DFT results

Formula & Symmetry & Method & Energy relative to the C2 phase [meV per atom] \\
\hline
SiO$_{2}$ & P1 & BLYP+D4 & 0.00 \\